formula  case  functional  remark  result
clean GaN(10-10) surface  reaction SiH4(g) → SiH3* + H* (dissociative adsorption; SiH3 goes to the N atom and H to the Ga atom) at two top atoms that surface each other across a trough (bare Ga and bare N), periodic surface cell, 1.32 nm²  r2SCAN+rVV10  not checked against measurements  pre-reaction adsorption energy, negative when bound -0.49 eV; energy of reaction, from isolated reactants to product -1.86 eV
H_i in amorphous InGaZnO4 generated with a cooling rate of 3 K/ps  q = -1, d(H–Zn) = 1.76, 1.88 Å, d(H–In) = 2.09 Å, nearest H···O = 2.49 Å  r2SCAN  a learned potential made the glass; this method's wavenumbers just missed their lab check  highest harmonic vibrational frequency of H 1187 1/cm; Q_B(H) -0.46 e
CH3OH adsorbed on Al/Ir-terminated IrAl(110)  -  optB88-vdW//rev-vdW-DF2  the same calculation in rev-vdW-DF2 missed its lab check on binding energies  harmonic ΔG_ads at 200 °C, 10 Pa 0.36 eV; harmonic ΔG_ads at 300 °C, 10 Pa 0.60 eV; harmonic ΔG_ads at 400 °C, 10 Pa 0.83 eV
the gas-phase dissociative electron attachment e⁻ + ZrCl(OH)2 → ZrCl(OH)⁻ + OH  -  CCSD(T)//ωB97X-D3(BJ)  not checked against measurements  thermodynamic energy threshold E_thr at 0 K 4.62 eV
gaseous SiBr  name: bromosilylidyne radical  PBE0-D3(BJ)//ωB97X-D3(BJ)  -  adiabatic ionization potential 7.39 eV
C at the (10-13)[1-210] symmetric tilt grain boundary in hcp Ru  one solute atom per 0.67 nm²  r2SCAN  this method missed its lab check  impurity segregation energy at the preferred site with respect to an interstitial position in bulk Ru (negative = exothermic) -1.34 eV
bare W(110)  reaction MoCl5 → MoCl4* + Cl* at a full inhibitor layer of butylamine (bound by BuNH2 → C4H10N* + ½ H2; 6.1 per nm²), less one molecule per cell,, 1.48 nm² cell, gas at 10 Pa  transition-state theory on optB88-vdW//r2SCAN+rVV10  not checked against measurements; from a constrained structure, not a true saddle; other bonds change too; the adsorbed precursor is ionized, so this holds only at about one per cell; the inhibitors move aside, over an unknown barrier; the top may be a constrained point on the way into the layer; with estimated vibrations  log10 of the net rate per site in s⁻¹ at 250 °C, for this reaction in the absence of competing ones 1.0; log10 of the net rate per site in s⁻¹ at 400 °C, for this reaction in the absence of competing ones 2.6; log10 of the net rate per site in s⁻¹ at 550 °C, for this reaction in the absence of competing ones 2.1
AlN(0001), with NH2 on three in four of the top Al atoms and NH3 on the rest  Mo(C6H6)2 adsorbed, 1.00 nm² cell, gas at 10 Pa  transition-state theory on HSE06-D3(BJ)//r2SCAN+rVV10  not checked against measurements; a structure isn't fully relaxed; the polar slab has an unscreened field  log10 of the equilibrium site occupancy (fraction of sites) by the intact molecule at 250 °C, neglecting reactions -7.3